Sr2AcNpN4 (P2/m) | r²SCAN shifted to the HSE06 gap | long-wavelength index of refraction: 2.71 | optical permittivity ε_opt: 7.33 | refractive index at 589 nm: 2.97 | static electronic birefringence: 0.219 | birefringence (λ = 589 nm): 0.398 | photon energy at which the direct absorption coefficient reaches 1 μm⁻¹: 1.19 eV
monoclinic MoMgO4 (#15) | r²SCAN+rVV10 | average QTAIM charge of Mg: 1.78 e | average QTAIM charge of Mo: 2.81 e | average QTAIM charge of O: -1.15 e
IrSe2Br12 (C2/m) | r²SCAN+rVV10 | volume magnetization μ_0M: 0.026 T
Ra3In2O5Br2 (I4/mmm) | r²SCAN | enthalpy of formation: -2.33 eV atom⁻¹